Calculated properties

LuCuAl in #189 | r2SCAN | interband ε_2 at 3 eV 14 | interband ε_2 at 5 eV 6.4
Tl2CuAuSe4 in #82 | r²SCAN+rVV10 | copper electric field gradient (V_zz) 0.45 ×10²¹ V/m² | (V_xx − V_yy)/V_zz at the Cu site 0.00 | magnitude of C_Q(Cu) 2.39 MHz | max. NQR freq. (Cu) 1.20 MHz | selenium electric field gradient (V_zz) -13.9 ×10²¹ V/m² | (V_xx − V_yy)/V_zz at the Se site 0.61
Y2CO in C2/c | r2SCAN | ħω_p 0.84 eV | √⟨v_F²⟩ 3.04 ×10⁵ m/s | product of resistivity and mean free path 245 ×10⁻¹⁶ Ω m² | minimum unscreened plasma frequency 0.70 eV | maximum plasma frequency 0.95 eV | ρ_0λ along the best axis 213 ×10⁻¹⁶ Ω m²
Sr3YbMn2O8 in Amm2 | r²SCAN+U | average atomic basin volume of strontium from Bader analysis 15.6 Å³ | average atomic basin volume of ytterbium from Bader analysis 13.8 Å³ | average atomic basin volume of manganese from Bader analysis 6.7 Å³ | average atomic basin volume of oxygen from Bader analysis 12.9 Å³
La4As2TeSe in P2/m | r²SCAN+rVV10 | energy width ΔE of the hyperbolic window 0.00 eV | average interband ε₂ between 800 and 2500 nm 2.7
Ca2RhSn2 in #12 | r2SCAN | ħω_p 3.18 eV | √⟨v_F²⟩ 4.04 ×10⁵ m/s | product of resistivity and mean free path 21.7 ×10⁻¹⁶ Ω m² | minimum unscreened plasma frequency 2.20 eV | maximum plasma frequency 4.23 eV | ρ_0λ along the best axis 13.2 ×10⁻¹⁶ Ω m²
Si5H8Cl4 in I-4 | r²SCAN+rVV10 | ΔE_hull 32 meV/atom | atomisation energy per atom 3.25 eV per atom | density ρ 1.69 g cm⁻³
BaMg5Cu2 in Immm | r2SCAN | absorption cross section per unit volume of a small sphere in water from 400 to 700 nm 23 μm²/μm³ | absorption cross section per unit volume of a small sphere in water from 700 to 1350 nm 3.7 μm²/μm³